compound	symmetry	system	theory	remark	result
MgZn7O8	Pm	-	PBE0@PBE	-	calculated minimum direct energy gap 3.475 eV
LiCo3O6	C2/m	+2% biaxial strain in the (001) plane	PET-OMat-S (machine-learned potential)	-	volume per atom 10.5 Å3/atom
Pb2TiNbO6	P4/mmm	(001)-plane biaxial strain: -2.25%	MACE-MPA-0 (machine-learned potential)	-	volume per atom 13.0 Å3/atom
NbPtSe2Te2	P2/m	-	DFT-LDA	-	density of states within about 0.2 eV of the Fermi energy 0.733 states/eV per atom
ZnHfO3	Cm	-	r2SCAN meta-GGA	-	directional harmonic mean hole mass ⟨1/m_h*⟩⁻¹ 1.156 m0
Cu3Au-type Ag3Au	-	-	DFT-LDA	-	volume per atom 16.2 Å3/atom
NiW2	Fm-3m	-	EAM (force field)	doubtful: the cell is unstable against strain in DFT	G_Hill 40.31 GPa; E_VRH 113.1 GPa; C11 252.5 GPa; C12 165.0 GPa; C44 38.17 GPa; Poisson's ratio (Hill) 0.403
CuPt-ordered InGaAs2	R3m	+2.4% biaxial strain in the (0001) plane	DFT (PBE)	-	a-axis lattice constant 4.324 Å; c 20.50 Å; ρ_calc 5.019 g/cc; mean distance to the closest neighbouring atom 2.561 Å; smallest first-neighbour distance of arsenic 2.489 Å; maximum distance from As to its first-shell neighbors 2.680 Å
Hf2ZrS3Se3	-	two-dimensional crystal	HSE06 hybrid DFT	-	VBM depth below vacuum 6.35 eV
Zn3O2S	Imm2	-	GW (G₀W₀@PBE)	-	calculated VBM–CBM gap 1.48 eV
In4Ga4SSe7	P3m1	(0001)-plane biaxial strain: +1.5%, cell clamped out of plane	HSE06@PBE	-	calculated VBM–CBM gap 0.94 eV
AgNiAl2	P-6m2	-	DFT-LDA	-	volume per atom 13.7 Å3/atom